compound; space group; case; method; remark; result
TiPdGe; P-62m, hexagonal; Hf-on-Ti substitution, 11.1% Hf-doped; vdW-DF3-opt1; -; density of states within about 0.4 eV of the Fermi level 0.606 states/eV per atom
AuSnBi2; P4/nmm, tetragonal; -; r²SCAN; -; density of states within about 0.4 eV of the Fermi level 0.512 states/eV per atom
La2Ni4AuSb3; P-4m2, tetragonal; Ag-on-Au substitution, 1 out of 4; r²SCAN; -; density of states within about 0.4 eV of the Fermi level 0.543 states/eV per atom
Sr2NbO4; I4/mmm, tetragonal; Zr-on-Nb substitution, 1 out of 5; HSE06; -; density of states within about 0.4 eV of the Fermi level 0.255 states/eV per atom
WMoRuNi; Pmmm, orthorhombic; neutral Ni antisite on the W site, 32-atom supercell; PBEsol; -; density of states within about 0.4 eV of the Fermi level 0.730 states/eV per atom
Ta4V2C3; P3m1; neutral V interstitial, 36-atom cell; HSE06; -; density of states within about 0.4 eV of the Fermi level 0.287 states/eV per atom
BaSrPt2Ga2; P-3m1, trigonal; -; SOGGA; -; density of states within about 0.4 eV of the Fermi level 0.632 states/eV per atom
OsO2Cl2; -; neutral Os antisite on the Cl site in a sheet, 20-atom supercell; PBEsol; -; density of states within about 0.4 eV of the Fermi level 0.701 states/eV per atom
Co2Al5; P63/mmc; -; SOGGA11; -; density of states within about 0.4 eV of the Fermi level 0.301 states/eV per atom
ordered FeSi0.75Ge0.25; Im-3m, cubic; -; rMS-RPBEl; doubtful; density of states within about 0.4 eV of the Fermi level 0.320 states/eV per atom
Ti4VGe3; C2/c, monoclinic; Mo-on-vanadium substitution, 1 out of 4; HSE06; -; density of states within about 0.4 eV of the Fermi level 0.469 states/eV per atom
fluorite-type AuIn2; -; Hg-on-In substitution, 1 out of 16; LDA; -; density of states within about 0.4 eV of the Fermi level 0.343 states/eV per atom
NdPd3S4; Pm-3n, cubic; -; PBEsol; -; "density of states within about 0.4 eV of the Fermi level 0.799 states/eV per atom; spin polarisation near the Fermi level 65.34 %; largest spin moment on one atom 3.082 μB"
Ba2NiOsO6; Fm-3m; Rb substituting for Ba, 1 in 8; r²SCAN; -; "density of states within about 0.4 eV of the Fermi level 0.353 states/eV per atom; spin polarisation near the Fermi level 98.04 %; net spin moment of the cell 15 μB; largest spin moment on one atom 1.741 μB"
ZrNiCuAl; F-43m, cubic; -; HISS; -; density of states within about 0.4 eV of the Fermi level 0.296 states/eV per atom
Y2Au4ZnGa3; C222, orthorhombic; -; r²SCAN; -; density of states within about 0.4 eV of the Fermi level 0.434 states/eV per atom
HfSe; P63/mmc; -; HSE06; -; density of states within about 0.4 eV of the Fermi level 0.277 states/eV per atom
Sr5Zn6; C2/m, monoclinic; Li-on-Zn substitution (site 3 of 3), 1 out of 18; r2SCAN+D3(BJ)-ATM; -; density of states within about 0.4 eV of the Fermi level 0.797 states/eV per atom
VCl2I; Amm2, orthorhombic; -; r2SCAN+D3(BJ); -; "density of states within about 0.4 eV of the Fermi level 0.347 states/eV per atom; spin polarisation near the Fermi level 98.07 %; largest spin moment on one atom 1.874 μB"
B20 TcSi; -; neutral Si antisite on the Tc site, 32-atom supercell; r2SCAN+rVV10; -; density of states within about 0.4 eV of the Fermi level 0.597 states/eV per atom
CaYAgIn; F-43m, cubic; Ge-on-In substitution, 1 out of 8; PBEsol; -; density of states within about 0.4 eV of the Fermi level 0.523 states/eV per atom
CaRhCu4; F-43m, cubic; Zn-on-Cu substitution, 1 out of 16; r²SCAN; -; density of states within about 0.4 eV of the Fermi level 0.412 states/eV per atom
Zr3Ru3Ge2Si; P-62m, hexagonal; -; r2SCAN+SOC; -; density of states within about 0.4 eV of the Fermi level 0.445 states/eV per atom
MgPd5Te; P4/mmm, tetragonal; neutral Mg vacancy defect, 28-atom supercell; HSE06; -; density of states within about 0.4 eV of the Fermi level 0.267 states/eV per atom
La2Sc2Bi2P; I4/mmm, tetragonal; -; HSE06; -; density of states within about 0.4 eV of the Fermi level 0.671 states/eV per atom
Ti2TaNbC4; Pmm2; N substituting for C (site 4 of 4), 1 in 16; r²SCAN; -; density of states within about 0.4 eV of the Fermi level 0.283 states/eV per atom
ZrPd2Au; I4/mmm, tetragonal; Ag-on-Pd substitution, 1 out of 16; HSE06; -; density of states within about 0.4 eV of the Fermi level 0.273 states/eV per atom
Zr2PdAl; P4/mmm, tetragonal; Hf-on-Zr substitution, 1 out of 16; PBEsol; -; density of states within about 0.4 eV of the Fermi level 0.737 states/eV per atom
Y2PtSi3; Fmmm, orthorhombic; Lu-on-Y substitution (next to 4 Pt and 8 Si), 1 out of 8; HSE06; -; density of states within about 0.4 eV of the Fermi level 0.294 states/eV per atom
Ca3YAu4; Im-3m, cubic; -; LDA (VWN); -; density of states within about 0.4 eV of the Fermi level 0.644 states/eV per atom
Sc4Cu2GaAl; R-3m, rhombohedral; neutral Al vacancy defect, 32-atom supercell; PBEsol; -; density of states within about 0.4 eV of the Fermi level 0.889 states/eV per atom
In6GaBi; P4/mmm; -; LDA; -; density of states within about 0.4 eV of the Fermi level 0.457 states/eV per atom